Simulation summary

crystal, space group, system, observed, method, VBM depth below vacuum [eV]
stishovite (SiO2), P42/mnm, "(100) surface, 12.7 Å film", SiO2 (amorphous): ionisation energy = 9.4 eV, HSE06@PBE, 9.95